DFT results

transition-state theory on r²SCAN+rVV10 run on non-crystalline Si3N4 with 4.3 surface NH2 and 4.3 surface NH per square nanometer, (cyclopentadienyl)tris(dimethylamido)hafnium adsorbed on a full inhibitor layer of benzotriazole (bound by benzotriazole + NH2* → C6H4N3* + NH3; 3.4 per nm²), 1.16 nm² cell (remark: not checked against measurements; one patch of a glass that a learned potential made; the slab has a lower form; with estimated vibrations) finished: Arrhenius activation energy of molecular desorption (250 °C) = 0.63 eV, log10 of the prefactor of molecular desorption in s⁻¹ (250 °C) = 19.1, log10 of the rate constant of molecular desorption in s⁻¹ (150 °C) = 11.5, log10 of the rate constant of molecular desorption in s⁻¹ (250 °C) = 13.0
transition-state theory on HSE06-D3(BJ)//r²SCAN+rVV10 run on amorphous SiO2 with 4.1 OH per 100 Å² of surface, H2O adsorbed on a full inhibitor layer of butylphosphonic acid (bound by BuPO3H2 + OH* → PC4H10O3* + H2O; 3.4 per nm²), 1.45 nm² cell (remark: r2SCAN+rVV10 missed its lab check on layers' densities and losses; one patch of a glass that a learned potential made; the slab has a lower form) finished: Arrhenius activation energy of molecular desorption (250 °C) = 0.76 eV, log10 of the rate constant of molecular desorption in s⁻¹ (150 °C) = 7.0, log10 of the rate constant of molecular desorption in s⁻¹ (250 °C) = 8.8, log10 of the rate constant of molecular desorption in s⁻¹ (350 °C) = 10.0, log10 of the rate constant of molecular desorption in s⁻¹ (450 °C) = 10.8